DFT results

Formula, Space group, Case, Functional, Result, measured
Pd3In2Sn3, R-3m, at 20 GPa, r2SCAN+rVV10+SOC, density of electronic states g(E) within roughly 0.2 eV on either side of the Fermi level 0.330 states/eV per atom, -
hexagonal lanthanum oxysulfide, -, +1.5% biaxial strain in the (0001) plane, LDA, strain-induced change in total energy 5.301 meV/atom; mean in-plane stress σ_∥ (positive = tensile) 2.908 GPa, -
vanadium dioxide(R), -, +3% uniaxial strain along [110], r2SCAN, a-axis length 4.616 Å; c-axis lattice parameter 2.813 Å; crystal density 4.598 g/cm3; ⟨d_NN⟩ 1.913 Å; min. O–1NN distance 1.905 Å; longest O–neighbour distance in the first coordination sphere 1.999 Å, "unstrained VO2 (VO2 (R), rutile, P42/mnm): a = 4.53, c = 2.869 Å (polycrystal); unstrained VO2 (tetragonal, P42/mnm): density 4.65 g/cm³ (theoretical density)"
Sn8Bi2AsP3, No. 6, -, LDA, enthalpy of formation 0.05 eV per atom, -
SrCa4Bi2O2, No. 25, -, r2SCAN, Debye temperature from elastic constants 285.6 K, -
Hg2Zn5S7, No. 160, -, HISS, theoretical band gap 1.83 eV, -
Rh2CoBi, No. 139, -, PBEsol, lowest Γ-point phonon frequency excluding acoustic modes (imaginary reported as negative) 116.2 cm^-1, -
Cu2HgSiS4, No. 121, at 4 GPa, HSE06, (V − V_0)/V_0 -4.718 %, -
PdCd, No. 221, -, MVS, theoretical band gap 0.00 eV, -
SrPdSb, No. 194, -, LDA, density of electronic states g(E) within roughly 0.2 eV on either side of the Fermi level 0.916 states/eV per atom, -
CoNiCu3, No. 8, -, PBEsol, average volume per atom 10.9 Å³ per atom, -
CoRhAl6, No. 160, -, SevenNet-0 (machine-learned potential), enthalpy of formation -0.12 eV per atom, -
Ti2Ru2CoCuAl2, No. 115, -, PET-OMat-S (machine-learned potential), lowest Γ-point phonon frequency excluding acoustic modes (imaginary reported as negative) 139.2 cm^-1, -
BaMg5Au2, No. 71, -, PBEsol, density of electronic states g(E) within roughly 0.2 eV on either side of the Fermi level 0.571 states/eV per atom, -
Ca7In3O2, No. 65, at 0.5 GPa, r2SCAN, longest O–neighbour distance in the first coordination sphere 2.462 Å; (V − V_0)/V_0 -0.968 %, -
YGe2, No. 139, -, AM05, density of electronic states g(E) within roughly 0.2 eV on either side of the Fermi level 0.653 states/eV per atom; ⟨v_F⟩ 5.094 10⁵ m/s, -